First-principles data

AM05 gives Nb2W3Mo4 (P-3m1) (remark: doubtful: it includes the strain energy of another functional's geometry) a heat of formation of -0.07 eV atom⁻¹.

GGA-PBEsol predicts that tetragonal RbMgSb (rubidium magnesium antimonide) (P4/nmm) (external pressure of 1 GPa) has a volume of 31.9 A^3/atom.

r²SCAN predicts that rhombohedral NaPSe$_2$ (R-3m) (remark: doubtful) has a hole effective mass (harmonic mean over directions) of 0.707 m₀.

r²SCAN predicts that tetragonal Au$_2$ZnSnTe$_4$ (gold zinc tin telluride) (I-4) (lattice fixed to that of Au$_2$ZnGeTe$_4$) has a lowest q = 0 optical phonon frequency ν$_{opt}$ (minus sign if imaginary) of 11.36 cm⁻¹.

HSE predicts that Hf4Cr (I4/m) has a volume of 20.6 A^3/atom.

r2SCAN+rVV10 predicts that tetragonal Co$_2$GeLaP (I4mm) has a net magnetic moment μ of 0.34 μB per atom.

MACE-MPA-0 (machine-learned potential) predicts that Au3Cu5 (Cmmm) (-1.2% biaxial strain in the (001) plane) has a lowest q = 0 optical phonon frequency ν$_{opt}$ (minus sign if imaginary) of 53.65 cm⁻¹.

PET-OMAD-S (machine-learned potential) gives rhombohedral Al$_3$AsBi$_4$In$_2$ (R3m) an arithmetic mean of the Voigt and Reuss shear moduli of 18.59 GPa, an aggregate Young's modulus Y (VRH) of 48.49 GPa, an elastic stiffness constant C$_{11}$ of 66.76 GPa, an elastic stiffness constant C$_{12}$ of 28.62 GPa, an elastic stiffness constant C$_{13}$ of 25.36 GPa and an elastic stiffness constant C$_{33}$ of 80.26 GPa.